At the DFT (r2SCAN) level, calcium hexafluoroplumbate (CaPbF6) [Fm-3m, No. 225] shows a principal EFG component Vzz at the Ca site of 0.00 ×10²¹ V/m², a principal EFG component Vzz at the Pb site of 0.00 ×10²¹ V/m², a principal EFG component Vzz at the F site of 14.3 ×10²¹ V/m² and a F-site field-gradient asymmetry parameter of 0.00. At the DFT (r2SCAN) level, Sc2Zr3Rh2 [C2/m] shows a nearest-neighbour bond length d(Zr–Rh) of 2.67 angstrom and a nearest-neighbour bond length d(Sc–Rh) of 2.84 angstrom.